DFT results

Task: estimate the r2SCAN result for trigonal Na3ScV2O8 in P-3m1.
Answer: total magnetic moment per atom 0.00 μ_B/atom

Task: estimate the r2SCAN result for Ba3Gd2Y2O9 in R3.
Answer: total magnetic moment per atom 0.00 μ_B/atom

Q: What does r²SCAN+rVV10 give for trigonal Ba2ThP2 in P-3m1?
A: The total magnetic moment per atom is 0.06 μ_B/atom.

Q: What does r2SCAN give for tetragonal BaCuTeF in P4/nmm?
A: The total magnetic moment per atom is 0.00 μ_B/atom.

Q: What does r2SCAN give for orthorhombic AcNiGe2 in Pmmn?
A: The total magnetic moment per atom is 0.00 μ_B/atom.

Q: What does r2SCAN give for Mg3Pd13Sb2 in I4/mmm?
A: The total magnetic moment per atom is 0.00 μ_B/atom.

Task: estimate the r2SCAN result for cubic LaLuCu2 in Fm-3m.
Answer: total magnetic moment per atom 0.00 μ_B/atom

Q: What does rev-vdW-DF2 give for trigonal tin(IV) oxide (SnO2) in P-3m1?
A: The total magnetic moment per atom is 0.00 μ_B/atom.

Q: What does r²SCAN+rVV10 give for trigonal PbCuI3 in P3m1?
A: The total magnetic moment per atom is 0.00 μ_B/atom.

Task: estimate the r2SCAN result for hexagonal Cu6ZnSn in P-6m2.
Answer: total magnetic moment per atom 0.00 μ_B/atom

Task: estimate the r2SCAN result for rhombohedral AcTh3N5 in R3m.
Answer: total magnetic moment per atom 0.00 μ_B/atom

Q: What does r2SCAN give for hexagonal LaYCu4 in P6/mmm?
A: The total magnetic moment per atom is 0.00 μ_B/atom.